an O vacancy near the interface of Al2O3 on 4H-SiC(0001), 4.3 Å into the amorphous Al2O3 from interface 2, the C face, (000-1), of 4H-SiC against Al2O3, at a site bonded to 3 Al
functional: TASK
remark: one site in one model; shallow levels aren't counted; a lower structure may be missing
stable charge with the Fermi level at the VBM of 4H-SiC: 2 e
stable charge with the Fermi level at the CBM of 4H-SiC: 0.00 e

a Si vacancy near the interface of SiO2 on 4H-SiC(11-20), 2.2 Å into the 4H-SiC from interface 2, at a site bonded to 4 C
functional: HISS
remark: one site in one model; shallow levels aren't counted; the defect moves or rebonds away from this site; includes a wider rearrangement of the stack
stable charge with the Fermi level at the VBM of 4H-SiC: 2 e
stable charge with the Fermi level at the CBM of 4H-SiC: -1 e